According to PBEsol, a (001) film of InVO4 (about 7 Å thick, with S for the outermost O) has a DOS within ~0.2 eV of E<sub>F</sub> of 0.360 states/eV per atom and a spin polarization ratio near the Fermi energy of 53.75 %.

According to r2SCAN, Nb6Cr2Sn (Imm2) has a volume of 16.9 Å³/atom.

According to r2SCAN, CoGe (Pnma) has a volume of 12.8 Å³/atom.

At the r2SCAN level, In4SnTe5 (I4/mmm) shows a volume of 30.7 Å³/atom.

At the rMS-RPBEl level, MoCrAs<sub>2</sub>P<sub>2</sub> (Cm) (remark: doubtful: it includes the strain energy of another functional's geometry) shows a mixing enthalpy with respect to Cm MoCrAs<sub>4</sub> and Cm MoCrP<sub>4</sub> of 14.19 meV per atom.

At the rVV10 level, AsSeCl (P6<sub>3</sub>mc) shows a B<sub>0</sub> of 33 GPa.

According to WC, Au4InSnSb2 (Fmmm) has a DOS within ~0.4 eV of E<sub>F</sub> of 0.435 states/eV per atom.

According to r2SCAN, a (10-10) film of SmCd2 (about 9 Å thick) has a total magnetic moment per atom of 2.23 μB per atom.

According to HSE06, a (10-11) slab of Ti<sub>6</sub>WO<sub>12</sub> (R-3) (film thickness 11.3 Å) has a largest on-site spin moment of 0.704 Bohr magnetons.

At the HSE06+D3(BJ) level, a sheet of ordered Hf<sub>0.5</sub>Ti<sub>0.5</sub>Se<sub>1.25</sub>Te<sub>0.75</sub> (Pm) (3 monolayers) shows a DOS within ~0.2 eV of E<sub>F</sub> of 0.147 states/eV per atom.

According to PBEsol, S substituting for Se in chalcopyrite CuBSe2 (I-42d) (1 in 16) has an energy of substitution of -0.52 eV.

At the LAK level, YLuH<sub>2</sub>O<sub>2</sub>S<sub>2</sub> (Pm) (remark: doubtful: it includes the strain energy of another functional's geometry) shows a mixing enthalpy with respect to P21/m YHOS and P21/m LuHOS of 1.998 meV per atom.

At the PBEsol level, the (100) surface of SrPdNiSb2 (P4/nmm) (6.8 Å film) shows a vacuum work function of 3.96 eV.

According to mBEEF, Ag on the Pt site in CrPtPd<sub>6</sub> (P4/mmm) (1 of 4 replaced) has a DOS within ~0.4 eV of E<sub>F</sub> of 1.196 states/eV per atom, a spin polarization ratio near the Fermi energy of 38.27 % and a largest on-site spin moment of 3.510 Bohr magnetons.

At the LDA level, Pd on the Pt site (next to 4 Pt and 8 Ti) in Ti<sub>5</sub>Pt<sub>3</sub> (Cmmm) (1 of 12 replaced) shows a DOS within ~0.4 eV of E<sub>F</sub> of 1.337 states/eV per atom.

At the rVV10 level, a sheet of VSe<sub>2</sub> (P-6m2) (3 monolayers) shows a cleavage energy E<sub>cl</sub> of 0.46 J/m².